Computed values

Compound  Space group  Case  Theory  Remark  Result
Cd2ZnS2Se  Cm  neutral S vacancy (next to 4 Cd), 24-atom cell  hybrid DFT (HSE06)  -  mean outward shift of the defect site's first shell of neighbours -0.249 Å; largest shift of a host atom 0.597 Å
Ge₃O₈Ti  P2/m, monoclinic  neutral Ti vacancy, 48 atoms per supercell  DFT (r2SCAN)  -  mean outward shift of the defect site's first shell of neighbours 0.099 Å; largest shift of a host atom 0.193 Å
GeSi₇Sn₆  Imm2, orthorhombic  neutral Sn vacancy (site 2 of 6), 28 atoms per supercell  DFT (r2SCAN)  -  mean outward shift of the defect site's first shell of neighbours -0.782 Å; largest shift of a host atom 2.477 Å
LaHf2Ir2  I4/mmm  neutral Hf-on-La antisite, 25-atom cell  DFT (r2SCAN)  -  mean outward shift of the defect site's first shell of neighbours -0.028 Å; largest shift of a host atom 0.107 Å
Sc2HfPd3Ge3  Amm2  neutral Ge-on-Sc antisite, 36-atom cell  DFT (r2SCAN)  -  mean outward shift of the defect site's first shell of neighbours 0.016 Å; largest shift of a host atom 0.615 Å
Cd₄MgSeTe₄  Cm, monoclinic  neutral Cd vacancy (site 2 of 4), 30 atoms per supercell  DFT (r2SCAN)  -  mean outward shift of the defect site's first shell of neighbours -0.156 Å; largest shift of a host atom 0.284 Å
V2Fe3Pt3  Pmmm  neutral Fe vacancy (site 3 of 3), 32-atom cell  DFT (r2SCAN)  doubtful  mean outward shift of the defect site's first shell of neighbours -0.028 Å; largest shift of a host atom 0.105 Å
Ca₂PtSi  R3m, rhombohedral  neutral Ca vacancy (site 1 of 2), 28 atoms per supercell  DFT (r2SCAN)  -  mean outward shift of the defect site's first shell of neighbours -0.017 Å; largest shift of a host atom 0.088 Å
C₅Ti₄Zr₂  R3̄m, rhombohedral  neutral Ti vacancy (site 1 of 2), 33 atoms per supercell  DFT (r2SCAN)  -  mean outward shift of the defect site's first shell of neighbours 0.173 Å; largest shift of a host atom 0.182 Å
Ca₂Pt₃RhSn₄  P4̄m2, tetragonal  neutral Pt-on-Sn antisite (site 2 of 3), 30 atoms per supercell  DFT (r2SCAN)  -  mean outward shift of the defect site's first shell of neighbours 0.073 Å; largest shift of a host atom 0.193 Å
AlBaPdZn  R3m, rhombohedral  neutral Pd-on-Zn antisite, 32 atoms per supercell  DFT (r2SCAN)  -  mean outward shift of the defect site's first shell of neighbours 0.023 Å; largest shift of a host atom 0.273 Å
Pb₇S₅Se₂  I4/mmm, tetragonal  neutral Se vacancy, 28 atoms per supercell  DFT-PBEsol  -  mean outward shift of the defect site's first shell of neighbours -0.018 Å; largest shift of a host atom 0.513 Å
Pt5PdAg2  C2/m  neutral Pt vacancy (next to 4 Pd and 8 Pt), 32-atom cell  DFT (r2SCAN)  -  mean outward shift of the defect site's first shell of neighbours -0.054 Å; largest shift of a host atom 0.086 Å
Br₁₂NiSc₇  R3̄, rhombohedral  neutral Ni-on-Sc antisite (next to 6 Br), 40 atoms per supercell  DFT (r2SCAN)  -  mean outward shift of the defect site's first shell of neighbours -0.099 Å; largest shift of a host atom 0.100 Å
SrW4O12  Im-3m  neutral W vacancy, 34-atom cell  DFT (r2SCAN)  -  mean outward shift of the defect site's first shell of neighbours 0.116 Å; largest shift of a host atom 0.353 Å
HNi₂  P3̄m1, trigonal  neutral Ni vacancy, 27 atoms per supercell  DFT (r2SCAN)  -  mean outward shift of the defect site's first shell of neighbours 0.009 Å; largest shift of a host atom 0.052 Å
ordered Sn₀.₁₂₅Ge₀.₂₅Si₀.₆₂₅  I4̄2m, tetragonal  neutral Si-on-Ge antisite, 32 atoms per supercell  DFT (r2SCAN)  -  mean outward shift of the defect site's first shell of neighbours -0.035 Å; largest shift of a host atom 0.035 Å
Mg₈Pd₂Sn₃  Cmmm, orthorhombic  neutral Mg vacancy (9-fold site), 26 atoms per supercell  DFT (r2SCAN)  -  mean outward shift of the defect site's first shell of neighbours -0.259 Å; largest shift of a host atom 2.064 Å
Au₃Y₄Zn  P4/mmm, tetragonal  neutral Au vacancy (8-fold site), 32 atoms per supercell  DFT (r2SCAN)  -  mean outward shift of the defect site's first shell of neighbours -0.025 Å; largest shift of a host atom 0.082 Å
CsRbCa2Bi2  P4mm  neutral Bi vacancy (site 1 of 2), 24-atom cell  DFT (r2SCAN)  -  mean outward shift of the defect site's first shell of neighbours -0.065 Å; largest shift of a host atom 0.203 Å
Ru₅SiTi₄  P4/mmm, tetragonal  neutral Ru vacancy (site 1 of 3), 40 atoms per supercell  DFT (r2SCAN)  -  mean outward shift of the defect site's first shell of neighbours -0.050 Å; largest shift of a host atom 0.050 Å
AlAs₇Ga₆  R3, rhombohedral  neutral Ga vacancy (site 1 of 2), 42 atoms per supercell  DFT (r2SCAN)  -  mean outward shift of the defect site's first shell of neighbours -0.217 Å; largest shift of a host atom 0.223 Å
In2B2PAs3  Cm  neutral As vacancy (next to 2 B), 32-atom cell  DFT (r2SCAN)  doubtful: the result may have an error that comes from the set-up or the analysis  mean outward shift of the defect site's first shell of neighbours 0.482 Å
V₁₁W₂  R3̄m, rhombohedral  neutral W vacancy, 52 atoms per supercell  DFT (r2SCAN)  -  mean outward shift of the defect site's first shell of neighbours -0.003 Å; largest shift of a host atom 0.161 Å